polar Pca2₁ ZrO2 containing Sm on 6.25% of cation sites together with compensating O-site vacancies on 1.56% of O sites, stress-free, one quasi-random Zr30Sm2O63 cell
functional: PBEsol
remark: not checked against measurements
mean optical permittivity: 5.44